First-principles data

Pt₂PuSi₂ [P4/nmm], silicon-site gallium (GaSi) (4-fold site), 25% Ga substitution / SCAN+rVV10 (remark: not the ground state) / electronic DOS in a window of about ±0.4 eV centered on the Fermi energy 1.794 states/eV per atom / spin polarisation in the vicinity of the Fermi level 73.45 % / cell spin magnetic moment 10.79 μB / maximum local spin moment 5.243 μB
CoHfSi [P4/nmm], cobalt-site copper (CuCo), site fraction 1/8 / r2SCAN meta-GGA / electronic DOS in a window of about ±0.4 eV centered on the Fermi energy 0.576 states/eV per atom
Al₂Co₂Ti [I4/mmm] / DFT (PBEsol) (remark: doubtful: the average over energy may be far from the value at the Fermi level itself, and can even change the other way) / electronic DOS in a window of about ±0.4 eV centered on the Fermi energy 0.932 states/eV per atom / spin polarisation in the vicinity of the Fermi level -28.78 %
Zr₂Ti₄C₅ [C2/m], zirconium-site sodium (NaZr), site fraction 1/6 / r2SCAN meta-GGA / electronic DOS in a window of about ±0.4 eV centered on the Fermi energy 0.366 states/eV per atom
NbTa₂O₆ [P4₂/mnm] / r2SCAN+SOC / electronic DOS in a window of about ±0.4 eV centered on the Fermi energy 0.292 states/eV per atom
In₃Rh₂La₃ [P31m] / DFT (PBEsol) / electronic DOS in a window of about ±0.4 eV centered on the Fermi energy 0.748 states/eV per atom
TiNb₂Ta₃C₆ [P1̄], neutral antisite titanium on the tantalum sublattice (TiTa) (site 2 of 2), 24-atom host supercell / DFT (PBEsol) / electronic DOS in a window of about ±0.4 eV centered on the Fermi energy 0.336 states/eV per atom
tr6-calcium disilicide / revTPSS / electronic DOS in a window of about ±0.4 eV centered on the Fermi energy 0.185 states/eV per atom